DFT results

[r2SCAN meta-GGA] SbGa4As5 (R3m): density of states within about 0.2 eV of the Fermi energy = 0.341 states/eV per atom
[DFT-LDA] orthorhombic Zr2PdSi2 (Immm): density of states within about 0.2 eV of the Fermi energy = 0.626 states/eV per atom
[HSE06 hybrid DFT] orthorhombic HfNbMo2C4 (Pmm2): density of states within about 0.2 eV of the Fermi energy = 0.340 states/eV per atom
[HSE06 hybrid DFT] trigonal Sr2Ni3 (P-3m1): density of states within about 0.2 eV of the Fermi energy = 0.624 states/eV per atom, GH = 17.02 GPa, isotropic Young's modulus in the Voigt–Reuss–Hill (VRH) scheme = 44.37 GPa, elastic tensor component C11 = 112.3 GPa, elastic tensor component C12 = 41.85 GPa, elastic tensor component C13 = 4.24 GPa